Computed values

| formula | space group | functional | formation enthalpy [eV atom⁻¹] |
|---|---|---|---|
| PaRbAs<sub>2</sub> | R-3m, rhombohedral | DFT-r2SCAN | -1.01 |